DFT results

crystal	symmetry	method	mean distance from the K site to its 15 nearest neighbours [Å]
K4CdZnSn2	C2/m	PBEsol	3.938